At the rev-vdW-DF2//r2SCAN+rVV10 level, the reaction Hf(Me2amd)* + F* + H(Me2amd)(g) → Hf(Me2amd)2* + HF(g) (Me2amd = N,N'-dimethylacetamidinate) at the added Hf atom (originally bonded to 6 F) on HfF4(100) with one added HfF4 unit (1.52 nm² cell) (remark: not checked against measurements) shows a reaction energy ΔE for taking up the ligand of 0.02 eV. According to rev-vdW-DF2, the band of the O-H stretch of OH bonded to Hf (mixed with the O-H stretch of OH bonded to Hf and In; one mode per cell) at the reacting site after the step Hf-O-H* + InMe3 → Hf-O-InMe2* + CH4 (earlier: HfCl4 binds at O-H and loses Cl as HCl, then H2O replaces the grafted group's Cl with OH, releasing HCl (three times)) on α-cristobalite SiO2(101) slab bearing 4.9 single silanols (≡Si-OH) per square nanometer of surface (1.6 nm² cell) (remark: such values missed their lab check in r2SCAN+rVV10; the product may have lower forms) has a harmonic normal-mode frequency of 3731 1/cm. At the rev-vdW-DF2 level, substitutional Nb at the Ta site 4.2 Å below the Si-terminated TaSi2(10-12) surface shows a Δz of Nb from the topmost clean-surface atoms (positive outward) of -4.16 angstrom, an off-center displacement of Nb of 0.00 angstrom, a minimum Nb–Si interatomic distance of 2.61 angstrom, a minimum Nb–Ta interatomic distance of 3.19 angstrom, a Bader charge on Nb of 0.78 e and a greatest distance moved by a host atom of 0.01 angstrom. At the harmonic transition-state theory on RPBE//rev-vdW-DF2 level, the reaction CH3CH2OH* → CH3CHOH* + H* on Mo(110) precovered with 5.3 I per nm² (1.12 nm² cell) (remark: the layer rearranges into a higher form than its reference, and a lower one may exist; the barrier may be too high, as the path starts above the reactants' lowest state) shows a log10 of the reverse rate constant in s⁻¹ at 300 °C, per site at unit coverages of 8.6. According to optB88-vdW//rev-vdW-DF2, NiCl2 on Ni-terminated δ-Ni2Si(100) (b < a < c setting) with 3.8 N(CH3)2 nm⁻² preadsorbed (1.05 nm² cell) (remark: the same calculation in rev-vdW-DF2 missed its lab check on clean surfaces; the surface itself rearranges; the layer rearranges into a higher form than its reference, and a lower one may exist) has a binding energy to the surface (negative if bound) of -3.28 eV and an adsorption energy difference from the bare surface (positive if weaker) of 0.51 eV. At the r2SCAN+rVV10 level, the etch step SF6(g) → 2 F (each on 2 Hf) + SF4 (on 1 O), with the surface's O-Hf formed, and Hf-O parted (SF6 breaking its S-F bond) on HfO2(001) (monoclinic phase, bare surface) (1.06 nm² cell) (remark: the surface is metastable, as it has a lower form) shows a transition-state Bader charge of the reacting Hf atom of 2.74 e, a transition-state Bader charge of the reacting O atom of -1.02 e, a transition-state Bader charge of the reacting S atom of 3.52 e and a transition-state Bader charge of the reacting F atom of -0.72 e. At the LAK on r2SCAN geometries level, an O atom (bonded to 1 In and 2 Ga; 3.11 Å from the defect) at interstitial H (charge +1; as a hydroxyl; nearest metals Ga at 2.5 Å, In at 2.9 Å, In at 2.9 Å, Ga at 3.0 Å and Ga at 3.2 Å) in amorphous indium-gallium oxide (1:2 In:Ga) (remark: such values missed their lab check; a learned potential made the glass; the structure isn't a minimum in HSE06) shows a C_Q(¹⁷O) of 3.59 MHz. According to DFT (PBEsol), the band of the symmetric Co-O stretch of O bonded to two Co and Mo (one mode per cell) at the reacting site after the step MoO2Cl2 → MoO2Cl* + Cl* on bare (0001)-oriented Co (0.8 nm² cell) (remark: not checked against measurements; the product may have lower forms) has an out-of-plane IR intensity per cell of 0.4 km/mol.